DFT results

Task: estimate the HSE06 result for tetragonal Al2Co2Ru2NbTa [No. 115] (1/1 SL).
Answer: density of states within about 0.4 eV of the Fermi energy 0.246 states/eV per atom, spin polarisation in the vicinity of the Fermi level 99.07 % and maximum local spin moment 1.489 μB

Q: What does HSE12s give for trigonal AlGa2Ni2 [No. 164]?
A: The density of states within about 0.4 eV of the Fermi energy is 0.221 states/eV per atom.

Task: estimate the rMS-RPBEl result for Pt6SnPb [Fm-3m] (1 + 1 superlattice).
Answer: density of states within about 0.4 eV of the Fermi energy 0.349 states/eV per atom

Task: estimate the r²SCAN result for hcp silver [No. 194].
Answer: density of states within about 0.4 eV of the Fermi energy 0.265 states/eV per atom, G_VRH 30.18 GPa, Hill-averaged Young's modulus 82.44 GPa, stiffness matrix element C11 142.6 GPa, stiffness matrix element C12 88.63 GPa and stiffness matrix element C13 72.30 GPa
In experiments on Ag (Fm-3m), the shear modulus is 27 GPa (approximate) and the Young's modulus is 78 GPa.

Q: What does AM05 give for SrRhNiBiSb [P4/nmm] (1 + 1 superlattice)?
A: The density of states within about 0.4 eV of the Fermi energy is 0.661 states/eV per atom.

Q: What does r²SCAN give for monoclinic Ga2PtPdLa2N2 [No. 11] (2/2 SL)?
A: The density of states within about 0.4 eV of the Fermi energy is 0.317 states/eV per atom.

Task: estimate the MS0 result for trigonal Ag2YbLiSbP [No. 156] (1/1 SL).
Answer: density of states within about 0.4 eV of the Fermi energy 0.132 states/eV per atom

Q: What does r2SCAN+D3(BJ) give for Y2SnGe [C2/m] (2 + 2 superlattice)?
A: The density of states within about 0.4 eV of the Fermi energy is 0.484 states/eV per atom.

Task: estimate the r2SCAN-L result for Fe2Co4ZnSi [P4/nmm] (2 + 2 superlattice).
Answer: density of states within about 0.4 eV of the Fermi energy 0.346 states/eV per atom, spin polarisation in the vicinity of the Fermi level 15.42 % and maximum local spin moment 2.754 μB

Q: What does LDA give for cubic Ag4SbBi [No. 216]?
A: The density of states within about 0.4 eV of the Fermi energy is 0.364 states/eV per atom.

Task: estimate the mBEEF result for trigonal BiSnIn [No. 156].
Answer: density of states within about 0.4 eV of the Fermi energy 0.505 states/eV per atom

Q: What does PBEsol give for TaNb3Co4 [I4mm]?
A: The density of states within about 0.4 eV of the Fermi energy is 1.163 states/eV per atom.

Q: What does r²SCAN give for tetragonal Cu3Rh [No. 139]?
A: The density of states within about 0.4 eV of the Fermi energy is 0.747 states/eV per atom.

Q: What does LDA give for hexagonal Al3CuTiSc [No. 187] (2/2 SL)?
A: The density of states within about 0.4 eV of the Fermi energy is 0.624 states/eV per atom.

Task: estimate the HSE06 result for tetragonal Ru3WTi2Ta2 [No. 123] (4/4 SL).
Answer: density of states within about 0.4 eV of the Fermi energy 0.417 states/eV per atom, G_VRH 88.10 GPa, Hill-averaged Young's modulus 236.2 GPa, stiffness matrix element C11 384.4 GPa, stiffness matrix element C12 191.2 GPa and stiffness matrix element C13 157.8 GPa

Task: estimate the PBEsol result for trigonal PtAg2 [No. 164].
Answer: density of states within about 0.4 eV of the Fermi energy 0.361 states/eV per atom

Task: estimate the rMS-RPBEl result for VSi2 [I4/mmm].
Answer: density of states within about 0.4 eV of the Fermi energy 0.419 states/eV per atom

Task: estimate the r²SCAN result for monoclinic AgCoWTi [No. 6].
Answer: density of states within about 0.4 eV of the Fermi energy 0.692 states/eV per atom, G_VRH 59.95 GPa, Hill-averaged Young's modulus 160.9 GPa, maximum zone-centre phonon frequency ω_max of the modelled cell 316.2 cm-1, Poisson's ratio from the Hill-averaged bulk and shear moduli 0.342 and longitudinal acoustic velocity (polycrystalline average) 4.747 km/s

Task: estimate the HSE06 result for orthorhombic CdZnCr2Hf4 [No. 47] (2/2 SL).
Answer: density of states within about 0.4 eV of the Fermi energy 0.604 states/eV per atom

Q: What does LDA give for AgAu [Pmma] (3 + 3 superlattice) (remark: doubtful: the k-mesh, or the interpolation on it, may be too coarse)?
A: The density of states within about 0.4 eV of the Fermi energy is 0.280 states/eV per atom.

Task: estimate the r²SCAN result for LaZrCo2Ge2 [P-3m1].
Answer: density of states within about 0.4 eV of the Fermi energy 0.621 states/eV per atom

Task: estimate the optB88-vdW result for monoclinic Pt6PdCoGe4 [No. 6].
Answer: density of states within about 0.4 eV of the Fermi energy 0.362 states/eV per atom

Q: What does r²SCAN give for SrAgIn2Sn [I4mm]?
A: The density of states within about 0.4 eV of the Fermi energy is 0.228 states/eV per atom.

Q: What does PBEsol give for trigonal Al10WMo [No. 149] (1/1 SL)?
A: The density of states within about 0.4 eV of the Fermi energy is 0.191 states/eV per atom, the G_VRH is 101.9 GPa, the Hill-averaged Young's modulus is 242.4 GPa, the maximum zone-centre phonon frequency ω_max of the modelled cell is 410.3 cm-1, the Poisson's ratio from the Hill-averaged bulk and shear moduli is 0.190 and the longitudinal acoustic velocity (polycrystalline average) is 7.278 km/s.